First-principles data

Calculations on the copper–tin complex (Cu<sub>i</sub>–Sn<sub>Si</sub>) in Si-I (charge 0, spin 1/2, about C2v symmetry, nucleus: Si with 4 Si at 2.36 Å, 4.71 Å from the atom with the most spin, mean of 2 alike) with r2SCAN on HSE06 geometries (remark: probably depends on the cell's size; the isotropic part lacks core polarization) yield an A<sub>iso</sub>(²⁹Si) of -28.0 MHz and a ²⁹Si dipolar hyperfine coupling T (A∥ = a<sub>iso</sub> + 2T) of -0.44 MHz.
Calculations on silicon-site silver (Ag<sub>Si</sub>) in beta-Si<sub>3</sub>N<sub>4</sub> (charge 0, spin 3/2, about Cs symmetry, nucleus: Si with 4 N at 1.72 to 1.73 Å, 1.73 Å from the atom with the most spin, the higher in axial coupling's size of 2 such) with DD-PBE0 on HSE06 geometries (remark: the isotropic part lacks core polarization) yield an A<sub>iso</sub>(²⁹Si) of 8.46 MHz and a ²⁹Si dipolar hyperfine coupling T (A∥ = a<sub>iso</sub> + 2T) of -0.45 MHz.
Calculations on the silicon–oxygen complex (Si<sub>C</sub>–O<sub>C</sub>) in 4H-SiC [P6<sub>3</sub>mc] (4H polytype, charge +1, spin 1/2, on the hexagonal site of C and the quasi-cubic site of C, about Cs symmetry, nucleus: Si with 4 Si at 2.15 to 2.20 Å, part of the defect, 3.12 Å from the atom with the most spin) with r2SCAN on HSE06 geometries (remark: this charge is never the stable one; the isotropic part lacks core polarization) yield an A<sub>iso</sub>(²⁹Si) of 2.79 MHz and a ²⁹Si dipolar hyperfine coupling T (A∥ = a<sub>iso</sub> + 2T) of -0.58 MHz.
Calculations on the hydrogen–lanthanum complex (H<sub>i</sub>–La<sub>Hf</sub>) in hafnon (HfSiO<sub>4</sub>) (charge +2, spin 1, about C1 symmetry, nucleus: Si with 4 O at 1.60 to 1.65 Å, 1.65 Å from the atom with the most spin) with HSE06 (remark: the defect's images may have set the spin's place; the isotropic part lacks core polarization) yield an A<sub>iso</sub>(²⁹Si) of 12.3 MHz and a ²⁹Si dipolar hyperfine coupling T (A∥ = a<sub>iso</sub> + 2T) of -0.47 MHz.